Simulation summary

TbCuTeS in P21/c, (102) surface / DFT-r2SCAN / specific surface energy 0.54 J/m²
monoclinic Au11 Mg6 Re1 Sc6 Sn12 in Pm, no. 6 / DFT-r2SCAN / Young's modulus (Y) 93 GPa
Pt3InGe5 in Imm2 / DFT-r2SCAN / volume 18.7 A^3/atom
trigonal Al1 Cu1 Li1 (11-20) surface in P3m1, no. 156 / DFT-PBEsol / specific surface energy 1.17 J/m²